Simulation summary

H/Si(111) at a coverage of one H on every top-layer Si atom, etch step (*Si)GeH2F + H2O(g) → *SiH + GeH2F(OH)(g) (H2O breaking the last Ge-Si back bond), 1.15 nm² cell
functional: rev-vdW-DF2//r2SCAN+rVV10
remark: r2SCAN+rVV10 missed its lab check on barriers
activation barrier (from the adsorbed state): 1.66 eV
transition-state energy (relative to the separated reactants): 1.38 eV
reverse barrier (from the adsorbed products): 1.36 eV

amorphous Al₂O₃ with 7.2 F/nm², reaction Al* + 3 F* + 2 CO(g) → Al vacancy + AlF3(CO)2(g) at a top Al atom (originally bonded to 2 O and 2 F), 1.11 nm² cell
functional: HSE06-D3(BJ)//r2SCAN+rVV10
remark: not checked against measurements; one patch of a glass that a learned potential made; the surface is metastable, as it has a lower form
overall reaction energy per atom removed: 2.14 eV

α-quartz silica, Ga_Si defect, net spin 2 μB at charge +1 and 1 μB at charge 0, in a metastable form at charge 0
functional: HISS
remark: from an extrapolated curve; such values missed their lab check
relaxation energy (charge +1, from the geometry of charge 0): 1.35 eV
Huang Rhys factor (charge +1, from the geometry of charge 0): 30

reaction Ru(Me-amd)2* → Ru(CH3NC(CH3)NCH2)(Me-amd)* + H* on Ru(10-11), Me-amd: N,N'-dimethylacetamidinate
functional: harmonic transition-state theory on RPBE//rev-vdW-DF2
log10 of the forward rate constant in s⁻¹ (200 °C): 6.2
log10 of the forward rate constant in s⁻¹ (300 °C): 7.4
log10 of the forward rate constant in s⁻¹ (400 °C): 8.3
log10 of the backward rate constant in s⁻¹ (300 °C, per site at unit coverages): 4.4

amorphous In-Zn-O with In:Zn = 1:5, Zn atom (neighbours O at 1.91, 1.96, 2.01 and 2.02 Å; nearest metal In at 2.86 Å; 4.79 Å from the defect) at an O vacancy (charge +1; the missing O was bonded to 4 Zn; nearest metals Zn at 1.8 Å, Zn at 2.1 Å, Zn at 2.3 Å, Zn at 2.6 Å and Zn at 3.6 Å)
functional: LAK on r2SCAN geometries
remark: not checked against measurements; a learned potential made the glass; it may ionize in a larger cell; the isotropic part lacks core polarization; this form is never the stable one in HSE06
isotropic ⁶⁷Zn hyperfine coupling: 15.0 MHz
principal ⁶⁷Zn hyperfine value (smallest in size): 13.9 MHz
principal ⁶⁷Zn hyperfine value (middle in size): 14.3 MHz
principal ⁶⁷Zn hyperfine value (largest in size): 16.7 MHz

gas-phase dissociative ionization e⁻ + GeMe3F → GeMe2F + CH3⁺ + 2 e⁻
functional: CCSD(T)//ωB97X-D3(BJ)
remark: not checked against measurements
thermochemical threshold energy at 0 K: 13.34 eV

a free-standing (101) film of 8 cation layers cut from polar orthorhombic (Pca21) HfO2, polar axis c, at +3% biaxial strain, bare
functional: r2SCAN+rVV10
remark: this method missed its lab check; it may have no barrier to the lower form; only metastable
change from the bulk in the spacing between cation layers 1 and 2 (counted from the polarization's positive face): -30.4 %
change from the bulk in the spacing between cation layers 2 and 3 (counted from the polarization's positive face): 16.8 %
change from the bulk in the spacing between cation layers 3 and 4 (counted from the polarization's positive face): -8.2 %
change from the bulk in the spacing between cation layers 4 and 5 (counted from the polarization's positive face): 1.4 %
change from the bulk in the spacing between cation layers 5 and 6 (counted from the polarization's positive face): 1.2 %
change from the bulk in the spacing between cation layers 6 and 7 (counted from the polarization's positive face): -1.7 %

ligand detachment step on Mo(321) (Mo((CH₃)₃CN)(N(CH₃)₂)* → (CH₃)₃CN* + Mo(N(CH₃)₂)*)
functional: harmonic transition-state theory on optB88-vdW//rev-vdW-DF2
remark: the same calculation in rev-vdW-DF2 missed its lab check on barriers; a ligand is bound by another atom than usual
log10 of the forward rate constant in s⁻¹ (200 °C): 7.0
log10 of the forward rate constant in s⁻¹ (300 °C): 8.1
log10 of the forward rate constant in s⁻¹ (400 °C): 8.8